Simulation summary

| Compound | Symmetry | System | Theory | Remark | Result |
|---|---|---|---|---|---|
| Ba2CdB2O6(100) | No. 12 | 12.7 Å thick film | HSE | - | computed band gap 4.1 eV |
| WCr5 | C2/m | - | HSE12s | - | computed band gap 0.0 eV |
| La3W2N6(101) | No. 139 | 11.7 Å thick film | N12 | doubtful: it includes the strain energy of another functional's geometry | γ_surf 1.2 J/m² |
| FePbO3 | R-3 | - | rev-vdW-DF2 | - | mean atomic volume 15 A^3/atom |